First-principles data

Q: What does r2SCAN+U give for CuMgVO4 (Cmcm)?
A: The total magnetic moment per atom is 0.00 Bohr magnetons per atom.

Q: What does vdW-DF3-opt2 give for Li₂(NH₃)₂AsH (P1)?
A: The total magnetic moment per atom is 0.00 Bohr magnetons per atom.

Task: estimate the r²SCAN result for ordered Ge₀.₅Si₀.₅ (P3₁12).
Answer: total magnetic moment per atom 0.00 Bohr magnetons per atom

Task: estimate the r²SCAN result for pseudowollastonite-type YSiO₂N (C2/c).
Answer: total magnetic moment per atom 0.00 Bohr magnetons per atom

Task: estimate the r²SCAN result for Pd₁₀AgAu₅In₂Sn₂ (C2/m).
Answer: total magnetic moment per atom 0.00 Bohr magnetons per atom

Q: What does r2SCAN+rVV10 give for BaSr3Te2Se2 (P4/nmm)?
A: The total magnetic moment per atom is 0.00 Bohr magnetons per atom.

Q: What does r²SCAN give for La₂BN₃ (Cmcm)?
A: The total magnetic moment per atom is 0.00 Bohr magnetons per atom.

Q: What does r²SCAN give for CeOsSi (P4/nmm) (remark: the magnetic order is undecided)?
A: The total magnetic moment per atom is 0.00 Bohr magnetons per atom.

Task: estimate the r²SCAN result for KLi₂NbS₄ (I4̄2m).
Answer: total magnetic moment per atom 0.00 Bohr magnetons per atom

Q: What does r²SCAN give for ScHf₃Zr₂C₄N₂ (Pmma)?
A: The total magnetic moment per atom is 0.00 Bohr magnetons per atom.

Task: estimate the r2SCAN+U result for Mg₁₇Ni₁₈RhO₃₆ (C2/m).
Answer: total magnetic moment per atom 0.00 Bohr magnetons per atom

Task: estimate the r²SCAN result for Ta₃AsS₆ (P6₃).
Answer: total magnetic moment per atom 0.00 Bohr magnetons per atom

Task: estimate the r²SCAN result for ScTiFe₄ (F4̄3m).
Answer: total magnetic moment per atom 1.14 Bohr magnetons per atom

Task: estimate the r²SCAN result for YBiW₂O₉ (C2/c).
Answer: total magnetic moment per atom 0.00 Bohr magnetons per atom

Task: estimate the r2SCAN+U result for NiCrO4 (Cmcm).
Answer: total magnetic moment per atom 0.00 Bohr magnetons per atom

Q: What does r²SCAN give for WO₃ (Pmn2₁)?
A: The total magnetic moment per atom is 0.00 Bohr magnetons per atom.

Q: What does r²SCAN give for In₁₅MoO₂₄ (C2) (remark: the magnetic order is undecided)?
A: The total magnetic moment per atom is 0.00 Bohr magnetons per atom.

Task: estimate the r2SCAN+rVV10 result for Bi₇Se₁₁ (P3̄m1) (remark: the magnetic order is undecided).
Answer: total magnetic moment per atom 0.02 Bohr magnetons per atom

Task: estimate the r²SCAN result for LiZr3Pd2N (Pmma).
Answer: total magnetic moment per atom 0.00 Bohr magnetons per atom

Task: estimate the r2SCAN+U+rVV10 result for Cu₂PoO₄ (I4₁/a).
Answer: total magnetic moment per atom 0.00 Bohr magnetons per atom

Q: What does r²SCAN give for Na₁₆Ce₉O₂₅(O₂) (Cm)?
A: The total magnetic moment per atom is 0.00 Bohr magnetons per atom.

Task: estimate the r²SCAN result for TaVO₅ (Cmcm).
Answer: total magnetic moment per atom 0.00 Bohr magnetons per atom

Task: estimate the r2SCAN+U result for Mg₈Mo₁₆O₃₁N (P1).
Answer: total magnetic moment per atom 0.02 Bohr magnetons per atom

Q: What does HSEsol give for Ba₁₆CuAl₆NbSb₈S₄₀ (Cm)?
A: The total magnetic moment per atom is 0.00 Bohr magnetons per atom.